DFT results

Q: What does r2SCAN give for the (001) face of PbTe2 in Pnnm (film 4.7 angstroms in thickness)?
A: The mean distance to the nearest neighbour is 2.847 Å, the distance between the film's outermost nuclei is 2.236 Å and the shortest distance between two atoms is 2.760 Å.

Q: What does r2SCAN give for TaWN in P4/nmm?
A: The lattice constant a is 3.086 Å, the lattice constant c is 7.863 Å, the density is 16.80 g/cm³, the mean distance to the nearest neighbour is 2.199 Å and the mean distance from W to its nearest neighbour is 2.195 Å.

Task: estimate the HSE06 result for the (11-20) face of MgPbSnSe3 in P3m1 (film 8.3 angstroms in thickness).
Answer: computed smallest direct gap 2.170 eV

Task: estimate the HISS result for Ga2AsSb in Pmn2_1.
Answer: computed smallest direct gap 0.950 eV
As measured, GaAs0.5Sb0.5 (alloy, F-43m) has a band gap of 0.81 eV.